First-principles data

- Sr$_{2}$Ca$_{3}$Bi$_{2}$O$_{2}$ (space group No. 115): HSE06 calculated bandgap 1.34 eV
- Al$_{2}$Ga$_{4}$NP$_{3}$As$_{2}$ (space group No. 6): WC calculated bandgap 0.00 eV
- Ag6Al (space group I4/mmm), (101) surface, 8.7 Å film: r²SCAN calculated bandgap 0.00 eV
- CoGe$_{2}$ (cobalt digermanide), (100)-oriented slab, t ≈ 7 Å, outermost Co atoms replaced with Ni: HSE06 calculated bandgap 0.00 eV